monoclinic C3 Nb2 Ta1 (space group #12) was studied in r2SCAN, where its density equals 9.95 g/cm3, its energy above the convex hull of competing phases equals 13 meV/atom, its cohesive energy equals 7.94 eV/atom and its electronic DOS g(E_F) equals 0.31 per eV per atom.
Ge2WSe7 (space group C2) was studied in r2SCAN+rVV10, where its density equals 5.59 g/cm3, its energy above the convex hull of competing phases equals 69 meV/atom and its cohesive energy equals 3.84 eV/atom.
orthorhombic Cd1 Cu3 S5 Sb1 (space group #21) was studied in r2SCAN+rVV10, where its density equals 4.81 g/cm3, its energy above the convex hull of competing phases equals 35 meV/atom, its cohesive energy equals 3.57 eV/atom and its electronic DOS g(E_F) equals 0.13 per eV per atom.
monoclinic C3 N1 (space group #12) was studied in r2SCAN+rVV10, where its density equals 2.54 g/cm3, its energy above the convex hull of competing phases equals 222 meV/atom and its cohesive energy equals 6.77 eV/atom.
Within r2SCAN, orthorhombic Cu1 Ni1 Si2 V2 (space group #31) is found to have a density of 6.27 g/cm3, an energy above the convex hull of competing phases of 37 meV/atom, a cohesive energy of 5.00 eV/atom and an electronic DOS g(E_F) of 0.51 per eV per atom.
monoclinic Ge1 S2 (space group #9) was studied in r2SCAN+rVV10, where its density equals 3.07 g/cm3 and its cohesive energy equals 3.60 eV/atom. Experiment gives Ge1 S2 (phase not stated) a density of 2.94 g/cm³ (287 K) and a cohesive energy of 3.63 eV per atom (heats of formation).
PNTe (space group Cmcm) was studied in r2SCAN+rVV10, where its density equals 3.90 g/cm3, its energy above the convex hull of competing phases equals 322 meV/atom and its cohesive energy equals 3.54 eV/atom.
monoclinic F1 Lu1 O3 Zr1 (space group #4) was studied in r2SCAN, where its density equals 7.46 g/cm3, its energy above the convex hull of competing phases equals 35 meV/atom and its cohesive energy equals 7.15 eV/atom.
Within r2SCAN, tetragonal Bi1 La1 Ti1 (space group #129) is found to have a density of 7.89 g/cm3, an energy above the convex hull of competing phases of 259 meV/atom, a cohesive energy of 4.25 eV/atom and an electronic DOS g(E_F) of 0.65 per eV per atom.
SmFe10Si2 (space group Immm) was studied in r2SCAN, where its density equals 7.46 g/cm3, its energy above the convex hull of competing phases equals 50 meV/atom and its electronic DOS g(E_F) equals 0.60 per eV per atom.
Within r2SCAN+rVV10, Nb3InBi (space group P4/nmm) is found to have a density of 9.42 g/cm3, a cohesive energy of 5.17 eV/atom and an electronic DOS g(E_F) of 0.619 per eV per atom.
orthorhombic Al1 Ni1 Sb1 (space group #51) (spin-unpolarized) was studied in r2SCAN+rVV10, where its density equals 6.51 g/cm3, its cohesive energy equals 4.19 eV/atom and its electronic DOS g(E_F) equals 0.422 per eV per atom.